Simulation summary

LiTi4N5 in No. 87 was studied in r2SCAN, where its calculated density equals 4.83 g cm⁻³, its energy relative to competing phases equals -1 meV atom⁻¹, its cohesive energy equals 6.22 eV/atom and its total DOS at the Fermi energy equals 0.26 per eV per atom.
scheelite-type SrMoO4 in I41/a was studied in r2SCAN, where its calculated density equals 4.69 g cm⁻³, its energy relative to competing phases equals -256 meV atom⁻¹ and its cohesive energy equals 5.90 eV/atom. Experimentally, it has a density of 4.701 g/cm³ (tetragonal, 298 K).
Ba4BiO6 in No. 167 was studied in r2SCAN, where its calculated density equals 6.74 g cm⁻³, its energy relative to competing phases equals 35 meV atom⁻¹, its cohesive energy equals 4.87 eV/atom and its total DOS at the Fermi energy equals 0.09 per eV per atom.
LaWN3 in No. 160 was studied in r2SCAN+D4, where its calculated density equals 9.38 g cm⁻³ and its energy relative to competing phases equals 19 meV atom⁻¹.
Within r2SCAN+rVV10, Bi2Te in No. 164 is found to have a calculated density of 8.63 g cm⁻³, an energy relative to competing phases of 5 meV atom⁻¹, a cohesive energy of 2.68 eV/atom and a total DOS at the Fermi energy of 0.04 per eV per atom.
Within r2SCAN, Fe8Zn in I4/mmm is found to have a calculated density of 7.95 g cm⁻³, an energy relative to competing phases of 14 meV atom⁻¹, a cohesive energy of 4.30 eV/atom and a total DOS at the Fermi energy of 0.60 per eV per atom.
Within r2SCAN, CaSO3 in No. 62 is found to have a calculated density of 2.88 g cm⁻³, an energy relative to competing phases of 127 meV atom⁻¹ and a cohesive energy of 4.98 eV/atom.
Within r2SCAN, Sr4Pd5As3 in P-6m2 is found to have a calculated density of 6.46 g cm⁻³, an energy relative to competing phases of 46 meV atom⁻¹, a cohesive energy of 3.96 eV/atom and a total DOS at the Fermi energy of 0.48 per eV per atom.